Simulation summary

[GGA-PBEsol] O segregants at the asymmetric 52.2° Σ75 (3 -4 0)/(2 -11 10) grain boundary in fcc Rh, minimum-energy arrangement found, solute density 3.69 atoms nm⁻² (remark: not checked against measurements; the solute changed the boundary's structure; a lower structure may exist): average segregation energy per solute atom, referenced to the solute's most stable site in bulk Rh (negative = bound) = -2.00 eV